First-principles data

When a free-standing (011) film of 8 cation layers cut from monoclinic (P21/c) Hf0.5Zr0.5O2 (Hf and Zr in alternate planes, with 1 × (3 O replaced by 2 N) on each face per 38 Å² cell) is calculated with HSE06 on r²SCAN+rVV10 geometries (remark: this method missed its lab check; the k-mesh can miss a band edge), the ionisation energy (from the bulk band edge, face with the higher vacuum level) is 5.92 eV and the ionisation energy (from the bulk band edge, face with the lower vacuum level) is 5.88 eV.